Computed values

optB88-vdW//rev-vdW-DF2 run on bond scission in CH3OH* to give CH3* and OH* on Ir(211) with a pre-existing CO adlayer of density 9.1 nm⁻², cell cross-section 1.09 nm^2 (remark: not checked against measurements) finished: reaction energy E_rxn, non-interacting separate adsorbates = 0.43 eV
r2SCAN+rVV10//rev-vdW-DF2 run on dissociation of adsorbed CH3CHCH2 into adsorbed CH2CHCH2 and H on Rh(100) (remark: not checked against measurements) finished: reaction energy E_rxn, non-interacting separate adsorbates = -0.54 eV